Calculated properties

[r2SCAN ΔSCF on r2SCAN+rVV10 geometries] SiO2(101) (α-cristobalite, single SiOH: 4.9 nm⁻²), C atom (in C5H7CuO2; bonded to H and 2 C) of the adsorbed product of the step O-H* + Cu(acac)2 → O-Cu(acac)* + Hacac, coverage 0.61 per nm² (remark: its lab check passed, but had no case like this; the product may have lower forms): EB(C 1s) (adsorbate-free surface E_vac = 0, calibrated to one experimental line) = 290.22 eV